Calculated properties

1. ordered CsBa0.25Sr0.75AsO3 (P3, no. 143): r²SCAN electronic permittivity by r2SCAN 3.16
2. TlKSe (Pnma, no. 62): r²SCAN electronic permittivity by r2SCAN 5.54
3. Y2W3O12 (P-1): r²SCAN electronic permittivity by r2SCAN 3.86
4. BaHg2Te3 (P-62m): r²SCAN electronic permittivity by r2SCAN 7.01
5. Al2MgGeN4 (I-42m, no. 121): r²SCAN electronic permittivity by r2SCAN 4.49
6. Zn7Ba3O10 (Cmc2_1, no. 36): r²SCAN electronic permittivity by r2SCAN 4.21
7. L21 AlVFe2: r²SCAN electronic permittivity by r2SCAN 33.24
8. ordered MgSe0.5S0.5 (P-4m2, no. 115): r²SCAN electronic permittivity by r2SCAN 4.01
9. ordered CuIn0.5Ga0.5O2 (P-3m1, no. 164): r²SCAN electronic permittivity by r2SCAN 5.22
10. Cs4SeCl2 (Cmmm): r²SCAN electronic permittivity by r2SCAN 2.83
11. strontium peroxide (I4/mmm, no. 139): r²SCAN electronic permittivity by r2SCAN 3.10
12. orthorhombic calcium titanate (Pnma, no. 62): r²SCAN electronic permittivity by r2SCAN 5.64 [observed: electronic permittivity = 6.3 (perovskite)]